Simulation summary

c-boron phosphide by G₀W₀@r2SCAN, before the exciton => theoretical band gap by G0W0, before the exciton 2.14 eV
brownmillerite In$_2$Sr$_2$O$_5$ [#46] by G₀W₀@r2SCAN, before the exciton => theoretical band gap by G0W0, before the exciton 2.91 eV
InTeS [#14] by G₀W₀@r2SCAN, before the exciton => theoretical band gap by G0W0, before the exciton 1.57 eV
YAlO3 [Pnma] by G₀W₀@r2SCAN, before the exciton => theoretical band gap by G0W0, before the exciton 8.37 eV
Hg$_3$Cs$_2$I$_8$ [#8] by G₀W₀@r2SCAN, before the exciton => theoretical band gap by G0W0, before the exciton 3.47 eV
MoLa$_2$O$_6$ [#19] by G₀W₀@r2SCAN, before the exciton => theoretical band gap by G0W0, before the exciton 4.36 eV
BaB2Se6 [Cmce] by G₀W₀@r2SCAN, before the exciton => theoretical band gap by G0W0, before the exciton 3.06 eV
InTeSe [#14] by G₀W₀@r2SCAN, before the exciton => theoretical band gap by G0W0, before the exciton 1.34 eV
Ga$_2$BaSiS$_6$ [#1] by G₀W₀@r2SCAN, before the exciton => theoretical band gap by G0W0, before the exciton 4.50 eV
ordered Mg$_{0.8}$Zn$_{0.2}$O [#87] by G₀W₀@r2SCAN, before the exciton => theoretical band gap by G0W0, before the exciton 6.27 eV
Li$_2$CaGeO$_4$ (lithium calcium germanate) [#121] by G₀W₀@r2SCAN, before the exciton => theoretical band gap by G0W0, before the exciton 7.38 eV
RbGeICl$_2$ [#8] by G₀W₀@r2SCAN, before the exciton => theoretical band gap by G0W0, before the exciton 2.02 eV